{"compound": "Cd3ZnSe2Te2", "space_group": "Cm", "method": "r2SCAN", "reciprocal of the direction-averaged inverse hole effective mass [m₀]": 0.223}
{"compound": "GeSiO₄", "space_group": "#20", "method": "PBE", "reciprocal of the direction-averaged inverse hole effective mass [m₀]": 2.647}